Computed values

When gaseous Mo(NtBu)2Br2 (name: dibromobis(tert-butylimido)molybdenum) is calculated with ωB97M-V//ωB97X-D3(BJ), the N 2p share of the orbital emptied by vertical ionization is 66 %, the C 2p share of the orbital emptied by vertical ionization is 11 %, the Br 4p share of the orbital emptied by vertical ionization is 11 %, the Mo 4d share of the orbital emptied by vertical ionization is 5 % and the root-mean-square radius of the orbital emptied by vertical ionization is 2.3 Å.
We ran ωB97M-V//ωB97X-D3(BJ) on gaseous YCl2(NEtMe) (name: dichloro(ethylmethylamido)yttrium) and found that its N 2p share of the orbital emptied by vertical ionization is 68 %, its H 1s share of the orbital emptied by vertical ionization is 18 %, its Y 4d share of the orbital emptied by vertical ionization is 7 % and its root-mean-square radius of the orbital emptied by vertical ionization is 1.5 Å.
We ran ωB97M-V//ωB97X-D3(BJ) on gaseous SiH3(NSi2H6) (name: trisilylamine (TSA)) and found that its N 2p share of the orbital emptied by vertical ionization is 62 %, its H 1s share of the orbital emptied by vertical ionization is 34 % and its root-mean-square radius of the orbital emptied by vertical ionization is 1.9 Å.
We ran ωB97M-V//ωB97X-D3(BJ) on gaseous InCl2(NSi2H6) (name: dichloro(disilylamido)indium) and found that its N 2p share of the orbital emptied by vertical ionization is 67 %, its H 1s share of the orbital emptied by vertical ionization is 26 % and its root-mean-square radius of the orbital emptied by vertical ionization is 1.8 Å.
When gaseous ScH(NHMe)2 (name: hydridobis(methylamido)scandium) is calculated with ωB97M-V//ωB97X-D3(BJ), the N 2p share of the orbital emptied by vertical ionization is 79 %, the H 1s share of the orbital emptied by vertical ionization is 11 %, the Sc 3d share of the orbital emptied by vertical ionization is 6 % and the root-mean-square radius of the orbital emptied by vertical ionization is 1.7 Å.
When gaseous borazine is calculated with ωB97M-V//ωB97X-D3(BJ), the N 2p share of the orbital emptied by vertical ionization is 85 %, the B 2p share of the orbital emptied by vertical ionization is 14 % and the root-mean-square radius of the orbital emptied by vertical ionization is 1.6 Å.
We ran ωB97M-V//ωB97X-D3(BJ) on gaseous SiCl3(Me-amd) (name: trichloro(N,N'-dimethylacetamidinato)silane) and found that its N 2p share of the orbital emptied by vertical ionization is 82 %, its H 1s share of the orbital emptied by vertical ionization is 11 % and its root-mean-square radius of the orbital emptied by vertical ionization is 1.8 Å.
We ran ωB97M-V//ωB97X-D3(BJ) on gaseous ZrF4(NHMe2) (name: (dimethylamine)tetrafluorozirconium) and found that its N 2p share of the orbital emptied by vertical ionization is 57 %, its H 1s share of the orbital emptied by vertical ionization is 18 %, its C 2p share of the orbital emptied by vertical ionization is 10 %, its F 2p share of the orbital emptied by vertical ionization is 7 % and its root-mean-square radius of the orbital emptied by vertical ionization is 1.7 Å.